Simulation summary

Q: What does r2SCAN+U give for LiFeVO4F (P-1)?
A: The largest atomic moment is 4.01 μB, the magnetisation is 0.00 T and the lead of parallel spins over the best other order is -44 meV per magnetic atom.

As measured, FeSi (phase not stated) has a saturation moment per atom of 0.1 μB (5 K, disordered alloy, per Fe atom, magnetisation measurements).
Q: What does r2SCAN meta-GGA give for FeSi (P21/c)?
A: The largest atomic moment is 1.49 μB, the magnetisation is 0.00 T, the size of the spin polarisation at Fermi level is 0.0 % and the lead of parallel spins over the best other order is -26 meV per magnetic atom.